orthorhombic YNiWO6 [Pna2_1], element: Ni by PBEsol+U+V (U and V by linear response) -> PBEsol+U+V max. site moment 1.32 Bohr magnetons
monoclinic La4V3SiO16 [C2], element: V by PBEsol+U+V (U and V by linear response) -> PBEsol+U+V max. site moment 0.27 Bohr magnetons
monoclinic Zn5Ni24FeO30 [C2/m], element: Fe by PBEsol+U+V (U and V by linear response) -> PBEsol+U+V max. site moment 3.41 Bohr magnetons
tetragonal GaVO4 [I-4], element: V by PBEsol+U+V (U and V by linear response) -> PBEsol+U+V max. site moment 0.00 Bohr magnetons